Calculated properties

Within HSE06 on r2SCAN geometries, an O atom (bonded to 3 In at 2.02 to 2.10 Å) in amorphous In-Ga-Zn-O (In:Ga:Zn = 3:2:1) (quenched sample no. 7, free of defects) (remark: such values missed their lab check; a learned potential made the glass) is found to have a ¹⁷O C_Q of 5.62 MHz.
Within LAK on r2SCAN geometries, an O atom (bonded to 4 In; 3.13 Å from the defect) at an O vacancy holding one H (charge +1; as H on metal; the missing O was bonded to 4 In; nearest metals In at 2.0 Å, In at 2.3 Å, In at 2.4 Å, In at 2.8 Å and In at 4.0 Å) in amorphous-phase In2O3 (remark: such values missed their lab check; a learned potential made the glass) is found to have a ¹⁷O C_Q of 3.37 MHz.
Within ωB97M-V//ωB97X-D3(BJ), the gas-phase dissociation PtCp2⁻ (rearranged) → PtCp + Cp⁻ (remark: not checked against measurements) is found to have a dissociation energy at 0 K of 2.80 eV.
Within harmonic transition-state theory on r2SCAN+rVV10//rev-vdW-DF2, the reaction Ir(MeCp)(cod)* → Ir(MeCp)* + cod* on Ir(211) precovered with 1.1 (MeCp) per nm² (1.82 nm² cell, cod: 1,5-cyclooctadiene) (remark: the same calculation in rev-vdW-DF2 missed its lab check on clean surfaces' barriers; DFT didn't follow the whole path; may be too fast, as any rise to the separated fragments isn't counted) is found to have a log₁₀ of the reaction probability per gas-surface collision at 300 °C, without blocking by the layer of 0.0.
gas-phase Cl2 activation by RhCl3 through oxidative addition to yield RhCl5 was studied in ωB97X-D3(BJ), where its Cl-Cl bond length (reacting bond, second reactant) equals 1.98 Å, its Mayer bond order for the Cl-Cl bond of the second reactant that undergoes reaction equals 1.10 and its Hirshfeld partial charge on Cl at the reaction site of the second reactant equals 0 e.
the reaction SiH3N(CH3)2* → SiH2N(CH3)2* + H* on Si-terminated IrSi(011) (axes b < a < c) precovered with 5.1 F per nm² (1.57 nm² cell) was studied in optB88-vdW//rev-vdW-DF2 (remark: the same calculation in rev-vdW-DF2 missed its lab check on clean surfaces' barriers; any barrier to entering the layer is left out; only an estimate, as no saddle converged), where its energy of the activated complex relative to the reactant in the gas phase equals -1.02 eV.
Within DFT-r2SCAN, the Σ5 (210)[001] symmetric tilt grain boundary in L12 Al3Sc (56-site bicrystal, 4.1 Å wide at its narrowest, GBs every 13 Å, 450 eV basis cutoff, strained along the GB normal at 0 K with lateral lattice constants fixed, ε = 0 at the pristine bicrystal length, positive = tensile) is found to have a normal stress σ at a strain of 0% of 0.3 GPa, a normal stress σ at a strain of 3% of 3.7 GPa, a normal stress σ at a strain of 6% of 6.4 GPa, a normal stress σ at a strain of 9% of 9.1 GPa, a normal stress σ at a strain of 12% of 11.2 GPa and a normal stress σ at a strain of 15% of 12.8 GPa.
Within DFT-PBEsol, cubic CoFe (space group Pm-3m) (fully relaxed (110)[001] shear deformation) (remark: past the first instability in PBEsol) is found to have an elastic strain energy per atom at a shear strain of 21% of 183.5 meV/atom, an elastic strain energy per atom at a shear strain of 24.5% of 235.1 meV/atom, an elastic strain energy per atom at a shear strain of 28% of 287.6 meV/atom and an elastic strain energy per atom at a shear strain of 31.5% of 338.9 meV/atom.
Within r2SCAN+rVV10, antipolar orthorhombic (Pbca) Hf0.5Zr0.5O2 (clamped to the polar phase's (011) plane at -3% biaxial strain, in its own lowest orientation, one quasi-random Hf16Zr16O64 cell) (remark: not checked against measurements) is found to have a shortest cell edge in the pseudocubic setting of 5.025 Å, a length of the middle pseudocubic axis of 5.052 Å and a longest pseudocubic lattice parameter of 5.093 Å.
A Si atom (bonded to 3 O at 1.64 Å and 1 Si at 2.50 Å; 1.3 Å from the defect's centre; 1.9 Å into the amorphous SiO2 from the interface) at an O vacancy (charge 0; 2.9 Å into the amorphous SiO2 from the interface) in a stack of amorphous Al2O3/amorphous SiO2 heterostructure was studied in HSE06 ΔSCF (remark: atoms' shifts narrowly missed their lab check; one small model of the interface; the frozen core made Si's shifts 12% too large in test molecules), where its Si 2p chemical shift from the average binding energy in the bulk-like region of the amorphous SiO2 in the absence of the defect equals -1.06 eV.
Solute Zr atoms in cubic HfN (space group Fm-3m) (chemical-potential range limited by precipitation of the pure elements or by vacancies forming spontaneously, without other compounds as competing phases) was studied in optB86b-vdW on r2SCAN geometries (remark: the same calculation in r2SCAN missed its lab check), where its equilibrium activation energy for diffusion by the Hf vacancy mechanism, relative to its most stable site (Hf-rich limit) equals 6.43 eV and its equilibrium activation energy for diffusion by the Hf vacancy mechanism, relative to its most stable site (N-rich limit) equals 4.78 eV.
the product complex for the gas-phase abstraction reaction MoCl4 + GeH3 → MoCl3 + GeH3Cl (quartet spin state) was studied in ωB97X-D3(BJ), where its scissile Mo–Cl bond distance equals 2.59 Å, its bond order (Mayer) of the Mo–Cl bond broken on going from reactants to products equals 0.41, its Ge-Cl bond distance (bond that forms during the reaction) equals 2.22 Å and its MBO of the Ge–Cl bond that forms in the reaction equals 0.78.
Within DFT-r2SCAN, tetragonal TaAl3 (space group I4/mmm) (D0₂₂, [110] uniaxial compression, all other stress components zero) is found to have a lowest normal-mode frequency of a small supercell at 12% compression strain (center-of-mass translations omitted, negative for an unstable mode) of 2.04 THz.
Within HISS, a vacancy of B in BN (space group F-43m) (net spin 1 μB at charge -2 and 0 μB at charge -3) (remark: such barriers missed their lab check, and real ones can be far lower) is found to have an electron capture barrier Eb (classical, CCD, initial charge state q = -2) of 1.44 eV and an electron capture barrier from Marcus theory (initial charge state -2) of 1.61 eV.
An O atom (bonded to 1 Ga and 2 Zn; 3.27 Å from the defect) at an O vacancy (charge +2; the missing O was bonded to 3 Ga; nearest metals Ga at 1.8 Å, Ga at 1.8 Å, Ga at 2.3 Å, Zn at 3.3 Å and Zn at 3.4 Å) in a-GaZnO (Ga:Zn = 1:1) was studied in DFT-r2SCAN (remark: not checked against measurements; a learned potential made the glass; includes a lasting rearrangement of the glass; without the cell's charged background, about 0.2 eV higher per unit of positive charge; with the core hole its sign may differ), where its initial-state chemical shift of the O 1s binding energy from its mean in the defect-free film equals -0.27 eV and its defect-induced initial-state shift in the O 1s binding energy of the same atom equals -0.08 eV.
Within DFT-r2SCAN, niobium on the aluminum site (Nb(Al)) in tetragonal Ru2Al3 (space group I4/mmm) (lowest-energy inequivalent site) (remark: not checked against measurements) is found to have a heat of solution of niobium (references: bulk Nb and bulk Al) of 0.10 eV.
Within HSE06 ΔSCF on r2SCAN geometries, the complex formed by antimony on the silicon site and the fluorine interstitial (Sb(Si)–F(i)) in zinc-blende Si0.5Ge0.5 (an ordered alloy, charge 0, atom: Ge with 3 Si at 2.39 to 2.41 Å, 1 Sb at 2.63 Å and 1 F at 3.06 Å, 2.6 Å from the defect) (remark: such values missed their lab check; one k-point can split like atoms by about 0.3 eV) is found to have a Ge 2p binding energy shift with respect to the pristine bulk of 0.21 eV.
the reaction Ti(CH3)2Cp2* → Ti(CH2)(CH3)Cp2* + H* on Si/Ti-terminated C54-TiSi2(131) (axes a < b < c) was studied in RPBE//rev-vdW-DF2 (remark: the barrier may be too low, as DFT didn't follow the whole path; the top lies below the separated reactants or products), where its energy barrier for the surface reaction from the adsorbed initial state equals 0.96 eV and its energy of the activated complex relative to the reactant in the gas phase equals 0.51 eV.
Within RPBE on r2SCAN geometries, Rh on Au's site in Au (space group Fm-3m) (remark: not checked against measurements) is found to have a solution energy of Rh relative to bulk Rh of 0.36 eV.
An O atom (bonded to 1 In and 2 Ga; 3.41 Å from the defect) at an O vacancy with one H 3.1 Å away (charge -1; as H on metal; the missing O was bonded to 2 Ga and 1 Zn; the metals nearest to the vacant site are In at 1.8 Å, Zn at 2.1 Å, Ga at 2.7 Å, In at 3.0 Å and Ga at 3.1 Å) in amorphous In-Ga-Zn-O (In:Ga:Zn = 1:1:2) was studied in DFT-r2SCAN (remark: such values missed their lab check; a learned potential made the glass; it may ionize in a larger cell; metals trap two of the electrons, and in HSE06 such forms are almost never as stable as charge +1), where its ¹⁷O C_Q equals -3.38 MHz and its quadrupole asymmetry parameter η equals 0.72.
The reaction SiH3CH3(g) → SiH2CH3* + H* (dissociative adsorption; SiH2CH3 goes to the Ge atom and H to the Sn atom) at the two atoms of one dimer (bare Ge and bare Sn) on otherwise H-covered Ge(001)-2×1 (2.56 nm² cell) was studied in rev-vdW-DF2//r2SCAN+rVV10 (remark: r2SCAN+rVV10 missed its lab check on barriers), where its activation energy from the adsorbed state equals 1.08 eV, its ΔE‡ measured from the infinitely separated reactants equals 0.65 eV, its reverse barrier equals 1.66 eV and its effective energy barrier (largest climb from any state to any later state on the path) equals 1.08 eV.
Within RPBE//rev-vdW-DF2, the reaction cyclo[CH2CHCHCHCHCH]* → C6H6* + H* on Rh(100) (remark: the saddle is mainly another motion than the bond's breaking) is found to have an energy barrier for the surface reaction from the adsorbed initial state of 0.29 eV.
H interstitial in 3:1:2 (In:Ga:Zn) amorphous In-Ga-Zn oxide (simulation cell of 168 atoms, sample ID 2, Fermi level at the conduction band bottom, energies vs. ½H2) was studied in HISS (remark: a learned potential made the glass; not checked against measurements), where its minimum formation energy among the sites for charge +1 equals -1.15 eV.
Yttrium on the zirconium site (Y(Zr)) in baddeleyite (ZrO2) (charge 0, spin 1/2, about C1 symmetry, nucleus: Zr with 7 O at 2.06 to 2.19 Å, 2.19 Å from the atom with the most spin) was studied in DD-PBE0 on HSE06 geometries (remark: a lower, rearranged state exists; the isotropic part lacks core polarization), where its axial hyperfine parameter b of ⁹¹Zr (defined by A∥ = a + 2b) equals 0.51 MHz.